Simulation summary

Task: estimate the PET-OMAD-S (machine-learned potential) result for AlB3P4 (Imm2) (remark: doubtful: it includes the strain energy of another functional's geometry).
Answer: formation energy 0.25 eV/atom

Q: What does GFN1-xTB (tight binding) give for NiNb2S5 (Cmcm) (remark: doubtful: it relaxed to a cell whose proportions differ from the given one's by over 8%)?
A: The density of states within about 0.4 eV of the Fermi level is 0.874 states/eV per atom.

Q: What does PBEsol give for β-copper(I) chloride (+3% (0001) biaxial strain)?
A: The lowest optical phonon at the zone centre (negative if imaginary) is 29.22 cm⁻¹.

Q: What does HSE06@PBE give for Ga5AlN6 (R3) (+0.5% [0001] uniaxial strain)?
A: The calculated band gap is 3.52 eV.